First-principles data

GGA-PBEsol predicts that V_N^0 (site 4 of 4) in ordered Ge1.5Si1.5N4 (C2) (28-atom supercell) has an average outward displacement of the defect's nearest neighbors of -0.064 angstrom and a greatest distance moved by any host atom of 0.159 angstrom.

GGA-PBE predicts that Zn_Ni^0 in beta1-NiZn (32-atom supercell) has an average outward displacement of the defect's nearest neighbors of 0.028 angstrom and a greatest distance moved by any host atom of 0.063 angstrom.